Simulation summary

- Ge1 Ir1 Ni1 (space group P4/nmm, #129), (0 0 1) slab, thickness t = 12.2 Å: PBEsol mean nearest-neighbour distance 2.437 Å, height difference between the highest and lowest nuclei in the film 9.841 Å, shortest interatomic distance d_min 2.381 Å
- ilmenite NaSbO3, (11-20) slab, thickness t = 10.7 Å: r2SCAN mean nearest-neighbour distance 2.029 Å, height difference between the highest and lowest nuclei in the film 10.32 Å, shortest interatomic distance d_min 1.853 Å
- As1 In5 P4 (space group Imm2, #44), (1 0 0) slab, thickness t = 8.5 Å: PBE mean nearest-neighbour distance 2.565 Å, height difference between the highest and lowest nuclei in the film 7.157 Å, shortest interatomic distance d_min 2.545 Å
- Li2 Si3 Zn1 (space group P3m1, #156), (11-20) slab, thickness t = 8.1 Å: PBE mean nearest-neighbour distance 2.485 Å, height difference between the highest and lowest nuclei in the film 6.525 Å, shortest interatomic distance d_min 2.335 Å
- C4 Hf2 Ti1 W1 (space group C2/m, #12), (0 1 0) slab, thickness t = 4.8 Å: PBE mean nearest-neighbour distance 2.138 Å, height difference between the highest and lowest nuclei in the film 3.328 Å, shortest interatomic distance d_min 2.053 Å
- Sb4S3Te3 (space group Cm), sheet, 2 layers: PBE+D3(BJ) mean nearest-neighbour distance 2.828 Å, out-of-plane distance between the outermost atoms 16.64 Å, average interlayer spacing 9.649 Å
- N2 Sc1 Y1, (110)-oriented slab, approximately 10 Å thick, {100} in cubic notation, with indium replacing the outermost yttrium: PBE mean nearest-neighbour distance 2.250 Å, out-of-plane distance between the outermost atoms 7.145 Å, distance from a substituent to the closest unsubstituted atom of the slab 2.365 Å
- SrCdGeTe4, (100) film, about 13 Å thick (on the ordered crystal's own axes), with S for the outermost Te: PBE mean nearest-neighbour distance 2.653 Å, out-of-plane distance between the outermost atoms 10.67 Å, distance from a substituent to the closest unsubstituted atom of the slab 2.249 Å
- C1 S1 Si1 Zn1, (11-20)-oriented slab, thickness ≈ 8 Å, indices referred to the ordered cell, Se substituted for the outermost S: PBEsol mean nearest-neighbour distance 1.981 Å, out-of-plane distance between the outermost atoms 8.080 Å, distance from a substituent to the closest unsubstituted atom of the slab 2.311 Å
- Mo1 O2 S2 W1, ultrathin sheet: PBEsol mean nearest-neighbour distance 2.137 Å, out-of-plane distance between the outermost atoms 3.364 Å, cell length a 2.970 Å, lattice parameter b 5.077 Å, avg. distance from O to its 3 NNs 2.043 Å, avg. distance from S to its 3 NNs 2.394 Å
- Bi1 Sb3 Te6 (space group Pm, #6), ultrathin sheet, 1 layer thick: PBE+D3(BJ) mean nearest-neighbour distance 3.020 Å, out-of-plane distance between the outermost atoms 7.476 Å, cell length a 4.261 Å, lattice parameter b 7.401 Å
- full-Heusler FeCo2Si, (1 1 0) slab, thickness t = 3.9 Å: PBEsol mean nearest-neighbour distance 2.356 Å, height difference between the highest and lowest nuclei in the film 2.165 Å, shortest interatomic distance d_min 2.353 Å